First-principles data

La2O3 in R-3c by HSE06+BSE → refractive index at λ = 589 nm from the Bethe–Salpeter equation 2.144; vs observed: La2O3 (P-3m1): refractive index 1.89 (at 2000 nm)
strontiofluorite (strontium fluoride) by r²SCAN → G_VRH 35.61 GPa, Young's modulus (Voigt–Reuss–Hill average) 92.27 GPa, C11 127.7 GPa, C12 49.00 GPa, C44 33.30 GPa, isotropic Poisson ratio (VRH) 0.296; vs observed: shear modulus 34.6 GPa (fluorite, single crystal), Young's modulus 89 GPa, C11 124 GPa (single crystal), C12 43.05 GPa (fluorite, single crystal, 300 K, ultrasonic), C44 31.28 GPa (fluorite, single crystal, 300 K, ultrasonic), Poisson's ratio 0.29 (cubic, 293 K, polycrystal average from single-crystal data)
Mg2CdS3 in Cc, no. 9, on the lattice of Mg2ZnS3 by SCAN0 → calculated VBM–CBM gap 4.94 eV
vanadium(II) chloride (VCl2) in C2/m, no. 12, +3% shear strain between [010] and [001] by r2SCAN+D3(BJ)-ATM → net magnetization 0.00 μB per atom